DFT results

Formula	System	Theory	Remark	Result
the gas-phase dissociation SnEt2 → SnEt + C2H5	-	CCSD(T)//ωB97X-D3(BJ)	not checked against measurements	BDE at 0 K 2.20 eV
gaseous SiFBr	name: bromofluorosilylene	ωB97X-D3(BJ)	-	Hirshfeld partial charge on silicon 0.33 e; Hirshfeld partial charge on fluorine -0.20 e; Hirshfeld partial charge on bromine -0.13 e
As dangling bond (backed by one As, one Ga and one In) with added F near the interface of Al2O3 on As-terminated In0.5Ga0.5As(001)	0.9 Å into the In0.5Ga0.5As from interface 1, the upper As-terminated (001) face of In0.5Ga0.5As against Al2O3	HISS	one site in one model; the site was built around H, so may be tight; a lower structure may be missing; the passivant doesn't stay bonded at the defect; the defect moves or rebonds away from this site; not checked against measurements	passivation energy referenced to molecular F2 (negative = exothermic, EF at mid-gap of In0.5Ga0.5As) -4.59 eV; passivation reaction energy (negative if exothermic) from HF, releasing 1/2 H2 (Fermi level at mid-gap of In0.5Ga0.5As) -1.55 eV
[Co(NH3)4(H2O)2]³⁺(aq) ⇌ [Co(NH3)4(OH)(H2O)]²⁺(aq) + H⁺(aq)	-	ωB97M-V/SMD//B3LYP-D4 with 12 explicit outer waters	this method missed its lab check; the method's mean absolute error on like measurements is 1.6 log units	acid dissociation exponent at 25 °C 5.1; ΔrG⦵(25 °C) 29.2 kJ/mol
*CHCHCHCH → *CHCHCHC + *H over Ru(0001)	-	RPBE//rev-vdW-DF2	-	activation energy from the adsorbed reactant 0.25 eV
an adatom of F on free-standing monolayer 1T-ZrSe2	-	rev-vdW-DF2	-	ground-state charge for electron chemical potential at midgap -1 e
gaseous MoCp(CO)2⁺	triplet, cation of: dicarbonyl(cyclopentadienyl)molybdenum	PBE0-D3(BJ)//ωB97X-D3(BJ)	a ground state's spin is unsure	E_elec(S = 2) − E_elec(S = 1) 0.51 eV
amorphous InGaZnO4 (cooled at 3 K/ps)	O atom (neighbours Ga at 1.80 Å (which has 4 O), Zn at 1.93 Å (4 O), In at 2.21 Å (6 O)), defect-free, quenched sample 2, rearranged to a lower form, 1 eV broadening, energy scale calibrated to ZnO's measured peak	r2SCAN with half a core hole	not checked against measurements; a learned potential made the glass	O K-edge absorption cross section at the 1st of 3 peaks 1.14 Mb; O K-edge absorption cross section at the 2nd of 3 peaks 0.93 Mb; oxygen K-edge X-ray absorption cross section at peak 3 of 3 0.52 Mb
amorphous In-Ga-Zn oxide (In:Ga:Zn = 1:3:6)	Ga atom (bonded to 4 O; 3.97 Å from the defect) at an O vacancy holding one H (charge -1; as H on metal; the missing O was bonded to 1 Ga and 2 Zn; nearest metals Ga at 1.5 Å, Zn at 1.7 Å, Zn at 1.8 Å, Zn at 2.7 Å and Ga at 3.3 Å)	r2SCAN	such values missed their lab check; a learned potential made the glass; metals trap two of the electrons, and in HSE06 such forms are almost never as stable as charge +1	nuclear quadrupole coupling constant C_Q of ⁷¹Ga -16.8 MHz; asymmetry ηQ of the quadrupole coupling tensor 0.69
GaMe3 adsorbed on a free monolayer of h-BN	coverage 0.74 per nm², intact	rev-vdW-DF2//r2SCAN+rVV10	not checked against measurements	adsorption energy E_ads (negative = exothermic) -0.47 eV
wurtzite Al0.67Sc0.33N with Y on 16.7% of the cation sites	(0001) film at +2% biaxial strain, one quasi-random Al24Sc16Y8N48 cell	r2SCAN+rVV10	-	effective coordination number of aluminum 3.9; average bond length lav of Al 1.933 Å; effective coordination number of scandium 4.2; average bond length lav of Sc 2.126 Å; effective coordination number of yttrium 4.4; average bond length lav of Y 2.261 Å
intermediate in the aqueous cleavage of the Si-O bond of Si(OH)-O at a corner of the cube Si8O12, whose other corners bear H (a cluster model of SiO2) by F⁻	3 further explicit waters, etchant at 1 mol/L, associative path; at this point: adduct	B3LYP-D4/C-PCM	-	r(Si–O_leaving) 1.660 Å; interatomic distance between Si and F in the new bond 1.928 Å; entering group–reaction centre–leaving group bond angle 84 °
amorphous GaZnO_x (Ga/Zn = 2/1)	Ga atom (bonded to 4 O; 3.27 Å from the defect) at an O vacancy (charge +2; the missing O was bonded to 3 Ga; nearest metals Ga at 2.2 Å, Ga at 2.2 Å, Ga at 2.8 Å, Ga at 3.3 Å and Zn at 3.4 Å)	HSE06 on r2SCAN geometries	such values missed their lab check; a learned potential made the glass; includes a lasting rearrangement of the glass	nuclear quadrupole coupling constant C_Q of ⁷¹Ga 19.9 MHz
beta-silicon nitride	Hf_{Si}–B_{Si} complex, charge -1, C1 but nearly Cs symmetry, local vibrational mode: the 3rd highest of 3, in a phonon gap	RPBE at r2SCAN's lattice	its lab check passed, but had no case like this; may lie within the host's longitudinal optical band	harmonic frequency ω 764 cm⁻¹
a-Si:H (10% H, H12Si108 cell)	reaction Si-Si + H2O → Si-OH + H-Si of one molecule with one Si-Si bond, at one 2.43 Å bond picked for a low transition state and for a low product, with the attacked Si bonded to 4 Si, and the leaving Si to 4 Si at angles of 62°, 91° and 119° to the bond	r2SCAN+rVV10	barely checked against measurements; a learned potential made the glass; some cells of the glass have a lower form; probably about 0.2 eV too low, to judge by coupled cluster on molecules; the highest of 2 saddles	transition state energy ETS (referenced to the free gas and pristine glass) 0.68 eV
GaAs (F-43m) with Al on 6.25% of the Ga sites (1.4×10²¹ cm⁻³)	periodic array of neutral dopants, at the undoped r2SCAN lattice, no spin-orbit coupling	TASK on r2SCAN geometries	the same calculation in HSE06 missed its lab check	calculated dopant-induced band-gap change ΔEg between host-derived band edges 0.117 eV
TiN(100) (bare) versus OH-terminated a-SiO2 at 4.1 per nm²	initial uptake of (benzene)(1,3-cyclohexadiene)ruthenium after the inhibitor acetylacetone (enol) (100 Pa; a layer with a one-molecule gap in each cell wherever it stays), precursor at 10 Pa	transition-state theory on optB88-vdW//r2SCAN+rVV10 (no better than guessing on published processes)	r2SCAN+rVV10 missed its lab check on sticking probabilities; first steps on ideal surfaces, not a film's selectivity; one patch of a glass that a learned potential made; the limits are for a further step that takes 1 s or no time; the slab has a lower form; this approach missed its lab check on selectivity; uptake on SiO2 may be too low; uptake on TiN(100) is rough	lower-bound estimate of the decadic logarithm of the uptake-rate ratio of TiN(100) to SiO2 at 150 °C -20.1; lower-bound estimate of the decadic logarithm of the uptake-rate ratio of TiN(100) to SiO2 at 250 °C -18.9; lower-bound estimate of the decadic logarithm of the uptake-rate ratio of TiN(100) to SiO2 at 350 °C -17.8; upper limit of the base-10 logarithm of the uptake rate on TiN(100) relative to SiO2 at 150 °C -13.7; upper limit of the base-10 logarithm of the uptake rate on TiN(100) relative to SiO2 at 250 °C -8.4; upper limit of the base-10 logarithm of the uptake rate on TiN(100) relative to SiO2 at 350 °C -4.8
Au solute at the Σ9(221)[1-10] STGB in fcc Cu	one solute atom per 0.77 nm²	RPBE	only its sign in r2SCAN was checked against measurements	Rice-Wang strengthening energy per solute atom (positive = strengthening, negative = embrittling), solute in its most stable site on either fracture surface -0.40 eV
the reaction Al(CH3)BrCl* → Al(CH3)Br* + Cl* on Al-terminated Al3Ti(110)	-	harmonic transition-state theory on r2SCAN+rVV10//rev-vdW-DF2	the same calculation in rev-vdW-DF2 missed its lab check on barriers	log10 of the rate constant of the forward reaction in s⁻¹ at 200 °C 10.1; log10 of the rate constant of the forward reaction in s⁻¹ at 300 °C 10.6; log10 of the rate constant of the forward reaction in s⁻¹ at 400 °C 10.9; log10 of the backward rate constant in site⁻¹ s⁻¹ at 300 °C and unit coverages 12.2; log₁₀ of the surface reaction probability per collision from the gas phase at 300 °C 0.0
titanium-doped ZrO2, monoclinic P21/c polymorph, 37.5% cation-site doping	stress-free, one quasi-random Zr20Ti12O64 cell	r2SCAN+rVV10	-	effective coordination number of titanium 5.8; average bond length lav of Ti 1.990 Å; effective coordination number of zirconium 6.6; average bond length lav of Zr 2.123 Å; effective coordination number of oxygen 3.2; average bond length lav of O 2.071 Å
amorphous GaZnO_x (Ga/Zn = 5/1)	H atom (no metal; nearest O at 2.31 and 2.46 Å) with the most spin in its sphere at an O vacancy holding two H (charge +1; as unbonded H and H on metal; the missing O was bonded to 3 Ga; nearest metals Ga at 1.7 Å, Ga at 2.1 Å, Ga at 2.5 Å, Ga at 3.0 Å and Ga at 3.4 Å)	LAK on r2SCAN geometries	a learned potential made the glass; this form is never the stable one in HSE06	s-like net spin within the atom's PAW radius 0.338 electrons
a-In–Ga–Zn–O with cation ratio In:Ga:Zn = 1:1:2	O atom (bonded to 2 In, 1 Ga and 1 Zn; 2.93 Å from the defect) at an O vacancy holding one H (charge -1; as H on metal; the missing O was bonded to 1 In, 1 Ga and 2 Zn; nearest metals Zn at 2.1 Å, In at 2.3 Å, Zn at 2.3 Å, Ga at 2.5 Å and Ga at 3.4 Å)	r2SCAN	not checked against measurements; a learned potential made the glass; metals trap two of the electrons, and in HSE06 such forms are almost never as stable as charge +1; includes a lasting rearrangement of the glass; without the cell's charged background, about 0.2 eV higher per unit of positive charge; with the core hole its sign may differ	O 1s binding energy shift without final-state effects, relative to the O average in the defect-free film 0.33 eV; defect-induced initial-state shift in the O 1s binding energy of the same atom 0.04 eV
InP(100)-(2×2), ending in P dimers with one H each	etch step *PH + HF(g) → F (on 2 In) + *PH-H (HF splitting its H-F bond), 1.39 nm² cell	rev-vdW-DF2//r2SCAN+rVV10	not checked against measurements	ΔE‡ relative to the adsorbed state 0.58 eV; ETS − E_separated reactants 0.25 eV; reverse barrier 0.77 eV
amorphous InZnO_x (In/Zn = 5/1)	O atom (bonded to 3 In and 1 Zn at 1.99 to 2.23 Å), defect-free, quenched sample 2	HSE06 on r2SCAN geometries	such values missed their lab check; a learned potential made the glass	¹⁷O C_Q 2.48 MHz